Simulation summary

At the WC level, the (10-10) surface of NiAs-type PtSn (P63/mmc) (10.7 Å film) (remark: doubtful: it includes the strain energy of another functional's geometry) shows a surface energy σ of 1.08 J m⁻².
According to PBE, the (10-10) facet of Nb2AlC MAX phase (8.1 Å slab) has a surface energy σ of 2.77 J m⁻².
At the LDA level, the (10-10) facet of trigonal CoNi2Si6 (P-3m1) (9.9 Å slab) (remark: doubtful: it includes the strain energy of another functional's geometry) shows a surface energy σ of 1.97 J m⁻².
According to r2SCAN, the (100) facet of monoclinic ordered In0.8Ga0.2Te (C2/m) (6.2 Å slab) (remark: doubtful: it includes the strain energy of another functional's geometry) has a surface energy σ of 0.28 J m⁻².